Computed values

SnGe5C2 (Pmm2) by GFN1-xTB (tight binding) -> minimum optical phonon frequency ω_min at the Γ point (imaginary modes negative) 27.71 cm-1
Ge4 S3 Se3 Sn2 (Cm) by PBEsol -> minimum optical phonon frequency ω_min at the Γ point (imaginary modes negative) -62.27 cm-1
Al3 Ni1 S6 (R-3) by PET-OMat-S (machine-learned potential) -> minimum optical phonon frequency ω_min at the Γ point (imaginary modes negative) 155.3 cm-1
Al1 Cu2 Eu1 (R-3m) by HSE06 -> minimum optical phonon frequency ω_min at the Γ point (imaginary modes negative) 64.95 cm-1
C4H10F4GeS2 (P21/c) by rVV10 -> minimum optical phonon frequency ω_min at the Γ point (imaginary modes negative) 11.39 cm-1
Nb1 S2 Se2 Sn1 (C2/m) by rVV10 -> minimum optical phonon frequency ω_min at the Γ point (imaginary modes negative) -127.3 cm-1
SrTaNO2 (P4mm) by PBEsol -> minimum optical phonon frequency ω_min at the Γ point (imaginary modes negative) 103.9 cm-1
Ca2 Ga4 La1 Si4 Y1 (C2/m) by MACE-MPA-0 (machine-learned potential) -> minimum optical phonon frequency ω_min at the Γ point (imaginary modes negative) 73.48 cm-1
Ga5 La1 Ni1 (P4/mmm) by PBEsol -> minimum optical phonon frequency ω_min at the Γ point (imaginary modes negative) 50.26 cm-1
Hg1 Li2 S2 Se2 Si1 (Fmm2) by SevenNet-0+D3(BJ) (machine-learned potential) -> minimum optical phonon frequency ω_min at the Γ point (imaginary modes negative) 35.13 cm-1
Hf2MnIn (P4/mmm) by vdW-DF2 -> minimum optical phonon frequency ω_min at the Γ point (imaginary modes negative) 62.04 cm-1
alpha-quartz silicon(IV) oxide (P3221) by PBEsol -> minimum optical phonon frequency ω_min at the Γ point (imaginary modes negative) 121.4 cm-1, one-third of the trace of the high-frequency dielectric tensor 2.481, long-wavelength refractive index n_∞ averaged over polarisation directions 1.575, optical anisotropy Δn (n_e − n_o) 0.010 [measured: electronic permittivity = 2.4 (α-quartz), refractive index = 1.5442 (quartz, at 589 nm, 293 K), size of the birefringence = 0.0093 (quartz, single crystal, at 486 nm)]
Ni5 Os4 (I4/mmm) by PET-OMat-S (machine-learned potential) -> minimum optical phonon frequency ω_min at the Γ point (imaginary modes negative) 108.8 cm-1
Pb3Si3N8 (P-6) by GAM -> minimum optical phonon frequency ω_min at the Γ point (imaginary modes negative) -136.8 cm-1
InAl4N4As (I-4) by PET-OMAD-S+D3(BJ) (machine-learned potential) -> minimum optical phonon frequency ω_min at the Γ point (imaginary modes negative) 144.2 cm-1
Pd4Ni4Si3Ge (I4mm) by PBEsol -> minimum optical phonon frequency ω_min at the Γ point (imaginary modes negative) 91.76 cm-1